## Ir(111) with its terrace covered by 1.0 F per nm², etch step *IrF4 + *F → IrF5(g) (the Ir is an adatom, and takes F from the terrace), lateral cell area of 1.02 nm²
rev-vdW-DF2//r²SCAN+rVV10 results
remark: not checked against measurements; a higher saddle may lie on the way; other bonds change too
forward activation energy: 0.77 eV
E_a,rev (from the adsorbed products): 0.43 eV

## Si(100)-(2×1), with one Cl on each dimer atom, reaction MoO2Cl2 → MoOCl* + O* + Cl* (in which further bonds part too, opening one of the surface's Si-Si bonds, with one of its O inserted into a bond of the surface), 1.18 nm² cell
r²SCAN+rVV10 results
remark: this method missed its lab check on barriers; a lower path may exist; a structure isn't fully relaxed; its electronic state is in doubt; other bonds change too; the saddle may be that of another motion
surface reaction barrier starting from the adsorbed state: 1.41 eV
ΔE_TS (vs. separated reactants): 1.10 eV
greatest barrier out of a local minimum on the reaction path: 1.70 eV

## pristine TiN(100), reaction [C5H7O2]* + Ru(chd)(CO)3 → [C5H7O2]Ru(chd)(CO)2* + CO (Ru(chd)(CO)3 = tricarbonyl(1,3-cyclohexadiene)ruthenium) at a full inhibitor layer of acetylacetone (enol) (bound by Hacac → C5H7O2* + ½ H2; 3.4 per nm²), lateral cell area: 1.78 nm²
optB88-vdW//r²SCAN+rVV10 results
remark: not checked against measurements; a structure isn't fully relaxed; from a constrained structure, not a true saddle; its electronic state is in doubt
surface reaction barrier starting from the adsorbed state: 5.68 eV

## clean (0001) surface of ruthenium, reaction Ru(acac)2(CO)2 → C12H13O6Ru* + H* (by C-H scission; Ru(acac)2(CO)2 = bis(acetylacetonato)dicarbonylruthenium), lateral cell area: 1.57 nm²
optB88-vdW//r²SCAN+rVV10 results
remark: r2SCAN+rVV10 missed its lab check on barriers; the adsorbed molecule has a nearly broken bond
surface reaction barrier starting from the adsorbed state: 0.81 eV

## amorphous SiO2 with 4.1 OH per nm², reaction O-H* + SiMe3(NEt2) → O-SiMe3* + HNEt2 (first ligand exchange), 1.45 nm² cell
RPBE//r²SCAN+rVV10 results
remark: r2SCAN+rVV10 missed its lab check on barriers; a higher saddle may lie on the way; one patch of a glass that a learned potential made; the reference surface relaxed to a lower form; the saddle covers only a later part of the step
activation energy from the start of the reaction path: 0.87 eV
relative energy of the transition state (zero = separated reactants): 0.73 eV
activation energy of the reverse reaction starting from the adsorbed products: 1.07 eV
overall reaction barrier, maximum energy rise from any state to a subsequent state, including product desorption: 0.87 eV

## a-SiCN:H with 39 at.% H (modeled as Si36N22C28H54), reaction Si-H + NH3 → Si-NH2 + H2 of one molecule with one Si-H bond, via the lowest-energy TS located among the bonds studied
PBE0-D3(BJ) on r²SCAN+rVV10 geometries results
remark: barely checked against measurements; the glass is a bond-switching model; probably about 0.2 eV too low, to judge by coupled cluster on molecules
activation energy relative to the molecule's lowest-energy state next to the bond: 1.21 eV

## H-terminated Ge(001)-(2×1) under −1.5% in-plane strain, reaction H* + H* → H2(g) (recombinative desorption; both atoms leave one Ge atom) with both atoms from the first of two neighbouring top atoms that aren't dimerised (GeH-H and GeH-H), 2.48 nm² slab cell
ωB97M-V//r²SCAN+rVV10 results
remark: r2SCAN+rVV10 missed its lab check on barriers
activation energy barrier (E_a): 1.83 eV
activation energy of the reverse reaction starting from the adsorbed products: 0.65 eV

## amorphous WO3 with 4.1 OH per nm² (a model of tungsten's native oxide), reaction Ru(tmm)(CO)3 → C7H5O3Ru* + H* (by C-H scission; Ru(tmm)(CO)3 = tricarbonyl(trimethylenemethane)ruthenium), 1.46 nm² cell
optB88-vdW//r²SCAN+rVV10 results
remark: r2SCAN+rVV10 missed its lab check on barriers; one patch of a glass that a learned potential made
surface reaction barrier starting from the adsorbed state: 2.02 eV
ΔE_TS (vs. separated reactants): 1.18 eV

## otherwise clean Si(001)-2×1 with one Sn atom substituted at the nearest equivalent top-layer site that is not bonded to the site, reaction H* + H* → H2(g) (recombinative desorption) at neighbouring atoms of two dimers in one row (Si-H and Si-H), 2.36 nm² slab cell
RPBE//r²SCAN+rVV10 results
remark: r2SCAN+rVV10 missed its lab check on barriers; a bare dimer is flat rather than buckled in some state
activation energy barrier (E_a): 2.03 eV
activation energy of the reverse reaction starting from the adsorbed products: 0.12 eV

## a-Si3N4 with 4.3 NH2/nm² and 4.3 NH/nm², reaction N-H* + Ru(EtCp)2 → N-Ru(EtCp)* + EtCpH (Ru(EtCp)2 = bis(ethylcyclopentadienyl)ruthenium) at a full inhibitor layer of 2,2,6,6-tetramethyl-3,5-heptanedione (enol) (bound by Hthd + NH2* → C11H19O2* + NH3; 1.7 per nm²), less one molecule per cell,, lateral cell area: 1.16 nm²
ωB97M-V//r²SCAN+rVV10 results
remark: not checked against measurements; crowded by its periodic images; its edge-sharing tetrahedra may be unusually reactive; one patch of a glass that a learned potential made; the reference layer relaxed to a lower form; the slab has a lower form
surface reaction barrier starting from the adsorbed state: 3.02 eV

## otherwise clean GaAs(001)-β2(2×4) surface, reaction H2(g) + CH3* → H* + CH4(g) (exchange with a surface group; the molecule's H atom bonds to the surface group's C atom, and the rest of the molecule stays on the surface) at a surface Ga atom at the trench's edge, As-H at a neighbouring site, 2.55 nm² periodic surface cell
HSE06-D3(BJ)//r²SCAN+rVV10 results
remark: not checked against measurements
barrier height referenced to the adsorbed state: 2.29 eV
relative energy of the transition state (zero = separated reactants): 2.17 eV
activation energy of the reverse reaction starting from the adsorbed products: 2.70 eV
overall reaction barrier, maximum energy rise from any state to a subsequent state, including product desorption: 2.29 eV

## hydroxylated monoclinic-phase ZrO2 (-111), bridging OH site density 4.5 per nm², reaction O-H* + AlMe2Cl → O-AlMeCl* + CH4 (first ligand exchange), 1.33 nm² slab cell
rev-vdW-DF2//r²SCAN+rVV10 results
remark: r2SCAN+rVV10 missed its lab check on barriers; a lower path may exist
barrier height referenced to the adsorbed state: 0.60 eV
relative energy of the transition state (zero = separated reactants): -1.58 eV
activation energy of the reverse reaction starting from the adsorbed products: 1.71 eV